With DFT (PBEsol), we obtain for the (100) surface of Ag2Cu3 (P4/mmm) (9.8 Å film) a density of states within about 0.2 eV of the Fermi level of 0.308 states/eV per atom.

Calculations on the (010) surface plane of palladium selenide (Pd2Se3) (Pbcn) (6.5 Å film) with DFT (PBEsol) yield a density of states within about 0.2 eV of the Fermi level of 0.683 states/eV per atom.